DFT results

BaAuO2(110) slab (space group C2/m), 20.6-Å-thick slab / PBEsol+D3(BJ) / work function Φ: 4.95 eV
YZrZn2, (110) slab, roughly 7 angstroms thick, using the ordered phase's crystallographic axes / vdW-DF3-opt1 / work function Φ: 3.80 eV